Calculated properties

r²SCAN on HSE06 geometries predicts that an O vacancy in corundum (alumina) (charge -1, spin 1/2, about C1 symmetry, nucleus: O with 4 Al at 1.84 to 2.04 Å, 2.04 Å from the atom with the most spin) (remark: this charge is never the stable one; in a test radical the isotropic part was over 25% off the all-electron value) has a ¹⁷O hyperfine coupling (Axx + Ayy + Azz)/3 of -52.9 MHz and an anisotropic ¹⁷O hyperfine coupling constant b (A∥ = a + 2b) of -5.76 MHz.
r²SCAN+rVV10 predicts that Hf(OiPr)4 adsorbed on hydroxylated monoclinic HfO2(-111), with 2.3 terminal OH and 2.3 bridging OH per nm² (coverage 0.57 per nm², intact) has a deformation energy of the surface of 1.21 eV, an E_def(adsorbate) of 1.70 eV, an interaction energy of adsorbate and substrate frozen in their adsorbed geometries of -7.16 eV and an Ec^nl contribution to E_ads of -1.26 eV.
HSE06 on r²SCAN geometries gives an O atom (bonded to 3 Ga; 1.61 Å from the defect) at an O vacancy holding two H (charge +2; as one H on metal and a hydroxyl; the missing O was bonded to 3 Ga; nearest metals Ga at 1.8 Å, Ga at 1.9 Å, Ga at 2.2 Å, Ga at 2.8 Å and Ga at 2.9 Å) in glassy Ga2O3 (remark: such values missed their lab check; a learned potential made the glass) a C_Q(¹⁷O) of -4.53 MHz.
rev-vdW-DF2 gives an ordered monolayer of the thiol C11H22S (R-SH → RS* + H*, R = undec-10-enyl, H* on a surface anion) on clean Cu2O(111) surface (coverage 3.23 molecules nm⁻², 1 per surface cell) (remark: not checked against measurements; a non-stoichiometric surface may be more stable; includes a rearrangement of the surface) a ΔE_rxn per molecule (vs uncoated surface + gas, negative if favourable) of -2.47 eV and a SAM formation energy per area vs the unfunctionalized surface and gas-phase precursor (favorable when negative) of -8.0 eV/nm².
DD-PBE0 + transition-state theory with r²SCAN prefactors predicts that interstitial H in amorphous InGaZnO4 (cooling rate of 270 × 10¹² K/s) (independent structural model 5 with 168 atoms) (remark: a learned potential made the glass; the activation energy is too high, to judge by measurements; the highest saddle's energy is only estimated) has a log10 D_eff [cm²/s] (T = 100 °C, EF = CBM, trapping at q = -1) of -26.0, a log10 D_eff [cm²/s] (T = 200 °C, EF = CBM, trapping at q = -1) of -20.5, a log10 D_eff [cm²/s] (T = 300 °C, EF = CBM, trapping at q = -1) of -16.9 and a log10 D_eff [cm²/s] (T = 400 °C, EF = CBM, trapping at q = -1) of -14.3.
DD-r²SCAN predicts that a Cu interstitial defect in diamond cubic silicon (most favourable atomic arrangement for each defect charge) has a charge-state +1 relaxation volume, Fermi level pinned to the valence band edge of 5.6 Å3, a relaxation volume for q = +1, EF at the CBM of 2.8 Å3, a rate of change of the formation energy with equibiaxial tensile strain in (001), charge +1, Fermi level at the top of the valence band of -44 meV/% and a strain derivative of the defect formation energy under uniaxial tension along [110], charge state +1, Fermi level at the VBM of -20 meV/%.
r2SCAN predicts that an O atom (bonded to 3 Ga; 2.38 Å from the defect) at interstitial H (charge -1; as H on metal; nearest metals Ga at 1.7 Å, Zn at 1.8 Å, Zn at 2.7 Å, Ga at 3.0 Å and Ga at 3.1 Å) in amorphous mixed oxide of indium, gallium and zinc in the atomic proportions 2:2:1 (remark: such values missed their lab check; a learned potential made the glass; usually not the lowest form at this charge) has a C_Q(¹⁷O) of 4.60 MHz and an asymmetry parameter η of the electric field gradient tensor of 0.11.
rev-vdW-DF2//r²SCAN+rVV10 predicts that the reaction Ni(Me2amd)* + Cl* + H(Me2amd)(g) → Ni(Me2amd)2* + HCl(g) (Me2amd = N,N'-dimethylacetamidinate) at a top Ni atom (originally bonded to 5 Cl) on (10-14) facet of NiCl2 (lateral cell area of 1.44 nm²) (remark: not checked against measurements; its electronic state is in doubt) has an energy change on ligand uptake of 0.23 eV.